Simulation summary

Crystal & Case & Functional & Remark & Result \\
\hline
an O vacancy near the interface of SiO2 on Si(111) & 2.5 Å into the amorphous SiO2 from interface 2, at a site bonded to 2 Si & HSE06 & one site in one model & net spin moment (charge state +2) 0.00 μB; shortest distance across the vacancy, Si-Si (charge state +2) 4.81 Å \\
O substitutional at the Se site of freestanding single-layer 1T-PtSe$_{2}$ & - & HSE06 & such sites, shapes and spins missed their lab check & net spin moment (charge 0) 0.0 μB; distance from the O atom to its nearest neighbour, Pt (charge 0) 2.16 Å; Bader charge of the O atom (charge 0) -0.91 e; net spin moment (charge -1) 1 μB; distance from the O atom to its nearest neighbour, Pt (charge -1) 2.19 Å; Bader charge of the O atom (charge -1) -0.89 e \\
N on S's site beside a vacancy of S in the same plane in free-standing monolayer 2H-WS2 & - & HSE06 & such sites, shapes and spins missed their lab check & net spin moment (charge -1) 0.0 μB; distance from the N atom to its nearest neighbour, W (charge -1) 1.97 Å; Bader charge of the N atom (charge -1) -1.31 e \\
O_Te defect in a free-standing 2H-MoTe$_{2}$ monolayer & - & HSE06 & such sites, shapes and spins missed their lab check & net spin moment (charge 0) 0.0 μB; distance from the O atom to its nearest neighbour, Mo (charge 0) 2.04 Å; Bader charge of the O atom (charge 0) -1.13 e; distance from the O atom to its nearest neighbour, Mo (charge -1) 2.04 Å; Bader charge of the O atom (charge -1) -1.12 e \\
•N≡Si2Al center near the Si$_{3}$N$_{4}$ interface with polar Al$_{0.25}$Ga$_{0.75}$N surfaces & 1.1 Å into the amorphous Si3N4 from interface 1, the metal face, (0001), of Al0.25Ga0.75N against Si3N4 & HSE06 & one site in one model; the carrier is trapped on other atoms nearby & net spin moment (charge state 0) 1 μB; length of the N atom's shortest bond, to Si (charge state 0) 1.734 Å; intrinsic atomic orbital (IAO) charge of the N atom (charge state 0) -1.04 e; largest Hirshfeld spin of one atom, on N (charge state 0) 0.54 μB \\
Si dangling bond (backed by three Si) near the interface of HfO2/nitrided SiO2 on Si(001) & 0.5 Å above the lower Si(001)/SiO$_{2}$ interface, in the Si, interface 4 & HSE06 & one site in one model & net spin moment (charge state +1) 0.00 μB; length of the Si atom's shortest bond, to Si (charge state +1) 2.306 Å; intrinsic atomic orbital (IAO) charge of the Si atom (charge state +1) 0.23 e \\
an O vacancy with 2 N in place of 2 O beside it near the interface of amorphous HfO2 on amorphous InGa3Zn2O8 & 0.2 Å into the amorphous HfO2 from interface 1 & HSE06 & one site in one model & net spin moment (charge state +1) 1 μB; largest Hirshfeld spin of one atom, on N (charge state +1) 0.75 μB \\
V_O near the interface of m-ZrO$_{2}$ (001) over amorphous SiO$_{2}$ & 5.9 Å from interface 1 on the m-ZrO$_{2}$ side, 3-fold Zr-coordinated site & HSE06 & one site in one model & net spin moment (charge state -2) 0.00 μB; shortest distance across the vacancy, Zr-Zr (charge state -2) 3.22 Å \\